Computed values

| formula | symmetry | case | functional | remark | result |
|---|---|---|---|---|---|
| BrF₃PdTl₂ | Amm2 | sheared by +6.75% between the [001] and [100] axes | PBEsol | - | directionally averaged hole effective mass (harmonic mean) 0.866 m₀; strain energy Es 2.133 meV atom⁻¹; σ_shear 0.456 GPa |
| Cd₂K₂SSeTe | Cm | -1.5% (001) biaxial strain | r²SCAN | doubtful | directionally averaged hole effective mass (harmonic mean) 0.551 m₀ |
| CsNa₂SbSe₄ | I-42m | ε_[100] = +0.8%, uniaxial | mBEEF | - | directionally averaged hole effective mass (harmonic mean) 3.587 m₀; strain energy Es -0.080 meV atom⁻¹; axial stress under uniaxial loading (tensile positive) 0.254 GPa |
| Bi₂FNaS₃ | P2₁/m | - | EV93 | - | directionally averaged hole effective mass (harmonic mean) 1.501 m₀ |